DFT results

Within ωB97M-V/SMD//B3LYP-D4 with no outer waters, [Ta(C$_{6}$H$_{6}$O$_{7}$)(OH)$_{3}$(H$_{2}$O)]⁰(aq) (distorted octahedral, singlet, ligand bound by 1 alcohol O and 1 carboxyl O, protonated at carboxyl O ×2; ligand, in any protonation state: citrate) is found to have a Wiberg bond order from Ta to the ligand's alcohol O of 0.71, a Wiberg bond index (WBI) for Ta–O(carboxyl) of 0.49, a Wiberg index for the tantalum–hydroxide bond of 0.96 and a WBI(Ta–OH₂) of 0.32.

Within rev-vdW-DF2//r2SCAN+rVV10, the reaction ethanedithiol → C2H5S2* + H* (by S-H scission, with the H going to the surface's N; ethanedithiol = 1,2-ethanedithiol) on bare TiN(100) surface (1.16 nm² periodic slab model) (remark: r2SCAN+rVV10 missed its lab check on barriers; its electronic state is in doubt) is found to have an activation energy from the adsorbed state of 0.19 eV.

Si–O bond cleavage by aqueous OH⁻ in the low-k organosilicate cluster model Si(CH$_{3}$)$_{3}$-OSiH$_{3}$ (3 extra explicit H2O, [etchant] = 1 M, associative pathway) was studied in ωB97M-V/C-PCM//B3LYP-D4 (remark: this method missed its lab check), where its Gibbs free energy of the reactant complex relative to the separated reactants at 25 °C equals 41.7 kJ mol⁻¹, its relative Gibbs energy of TS1 (Si-O formation, 25 °C, separated reactants taken as zero) equals 69.5 kJ mol⁻¹, its relative Gibbs energy of the intermediate adduct (25 °C, separated reactants taken as zero) equals 62.7 kJ mol⁻¹, its ΔG‡(TS2) with respect to the separated reactants for Si–O bond scission at 25 °C equals 66.0 kJ mol⁻¹ and its product-complex free energy at 25 °C, referenced to the free reactants equals 3.2 kJ mol⁻¹.

Within ωB97M-V/SMD//B3LYP-D4 with no outer waters, [MoCl$_{2}$(H$_{2}$O)$_{4}$]⁺ dissolved in water (geometry: octahedral, multiplicity: 4) is found to have a Wiberg index for the molybdenum–chlorine bond of 0.59 and a WBI(Mo–OH₂) of 0.35.